{"formula": "cubic Ba24W6TcSbO48", "sg": "Fm-3m", "xc": "r2SCAN meta-GGA", "formation energy [eV per atom]": -2.74}
{"formula": "orthorhombic NaP5", "sg": "Pnma", "xc": "HSE06 hybrid DFT", "calculated band gap [eV]": 2.00}
{"formula": "triclinic Mg3Ga2Se6", "sg": "P1", "xc": "HSE06 hybrid DFT", "calculated band gap [eV]": 2.66}
{"formula": "4H-SiC", "sg": "P63mc", "case": "chlorine on the silicon site (ClSi)", "xc": "the study of a defect in HSE06 (with r2SCAN's lattice and size correction)", "defect's donor level by HSE06, below the conduction-band bottom [eV]": 2.06, "defect's acceptor level by HSE06, above the valence-band top [eV]": 1.95, "defect's deepest level by HSE06, from the nearer band edge [eV]": 1.19}